When triclinic Ga<sub>2</sub>Sb<sub>2</sub>TeS<sub>3</sub>Se<sub>2</sub> (P1) is calculated with rev-vdW-DF2 (remark: doubtful), the hole mass (harmonic mean over directions) is 1.320 m_e. When rhombohedral Y<sub>6</sub>CoO<sub>12</sub> (R-3) (on the lattice of Sc6CoO12) is calculated with DFT (PBEsol), the lowest optical phonon at the zone centre (negative if imaginary) is 119.7 cm⁻¹.